First-principles data

At the SCAN level, a (100) slab of Ge2 Si3 Sn1 (space group Imm2) (8.1 Å film, hydrogen-capped) shows a calculated band gap of 1.1 eV. At the GGA-PBEsol level, Al4 Li9 (space group C2/m) shows a calculated band gap of 0.0 eV. According to LDA (VWN), V2Mn (space group P-3m1) has a calculated band gap of 0.0 eV. At the PBE0@PBE level, the (010) surface of Mg2Hg2ZnTe5 (space group Cm) (4.5 Å film) shows a calculated band gap of 3.4 eV. At the RPBE level, a (111) slab of cuprite Cu2O (9.8 Å film) shows a calculated band gap of 0.6 eV. Experiment gives bulk Cu2O (Pn-3m) a band gap of 2.2 eV (0 K). According to HSE06@PBE, CuPt-ordered GaP0.5As0.5 has a calculated band gap of 1.5 eV. In experiments on GaP0.5As0.5 (alloy, F-43m), the band gap is 2.05 eV. At the DFT-LDA level, a (111) slab of antifluorite K2Se (12.9 Å film) shows a calculated band gap of 2.0 eV. According to HSE06 hybrid DFT, the (10-10) surface of R8 Si (space group R-3) (8.9 Å film, hydrogen-capped) has a calculated band gap of 1.4 eV. As measured, bulk Si (cubic, Fd-3m) has a band gap of 1.12 eV (298 K).